[r2SCAN] CoAl3 (space group Pnma), (111) surface, no spin: surface energy γ = 1.58 J m⁻²
[r2SCAN+rVV10] BeSe (space group P63mc), (10-10) surface: surface energy γ = 0.66 J m⁻²
[r2SCAN] Ni2IrGa3 (space group Cmmm, No. 65), (0 2 1) surface plane, no spin: surface energy γ = 1.73 J m⁻²
[r2SCAN] Ba9Pd6O2 (space group R-3), (0001) surface: surface energy γ = 0.45 J m⁻²